r2SCAN+U predicts that Bi2CoSnO6 (space group P2_1/c) has a d(log moment)/d(log volume) of 0.02 and a bulk modulus −V(∂P/∂V) of 154 GPa.
r2SCAN+U predicts that Cs2TlVOF5 (space group I4mm) has a V/N of 19.3 Å³/atom.